Simulation summary

C26H16N6 [No. 2] / r²SCAN+rVV10 / modulus of elasticity in shear 4.2 GPa / modulus of elasticity in tension 11.4 GPa / Poisson's ratio σ 0.34 / crystal density 1.36 g/cc / bulk modulus of elasticity 11.3 GPa / universal anisotropic index 8.5
RhLi2KF6 [No. 15] / r²SCAN shifted to the HSE06 gap / E_onset (direct absorption, α = 1/μm) 4.69 eV / calculated absorption edge offset above Eg 0.14 eV / E_onset (direct absorption, α = 10/μm) 7.74 eV / direct contribution to the absorption coefficient at 589 nm 0.00 per μm / ideal solar conversion efficiency of a 0.5 micron thick PV cell without phonon-assisted absorption 0.0 %
Ir5NpP2 [No. 71] / DFT (r2SCAN) / ρλ along the worst axis 53.4 ×10⁻¹⁶ Ω m²
K3AuO2 [P42/mnm] / DFT (r2SCAN) / mean K Bader volume 21.1 Å^3 / mean Au Bader volume 34.6 Å^3 / mean O Bader volume 17.9 Å^3
Ga2Zn2Au4Sc3 [No. 164] / DFT (r2SCAN) / principal component of the electric field gradient at the zinc site 1.02 ×10²¹ V/m² / asymmetry parameter of the electric field gradient at Zn 0.00 / absolute value of eQV_zz/h at the zinc nucleus 3.02 MHz / position of the highest-frequency peak in the zinc NQR spectrum 0.906 MHz / principal component of the electric field gradient at the gallium site 9.69 ×10²¹ V/m² / asymmetry parameter of the electric field gradient at Ga 0.00
Al2Ni3 [No. 123] / DFT (r2SCAN) / DOS at EF 0.54 per eV per atom
C10H14N4O4S [No. 43] / r²SCAN+rVV10 shifted to the HSE06 gap / E_onset (direct absorption, α = 1/μm) 4.08 eV / calculated absorption edge offset above Eg 0.01 eV / E_onset (direct absorption, α = 10/μm) 4.15 eV / direct contribution to the absorption coefficient at 589 nm 0.00 per μm / ideal solar conversion efficiency of a 0.5 micron thick PV cell without phonon-assisted absorption 0.0 %
RuMnP [No. 62] / DFT (r2SCAN) / Ru–P nearest-neighbor distance 2.29 angstrom / Mn–P nearest-neighbor distance 2.63 angstrom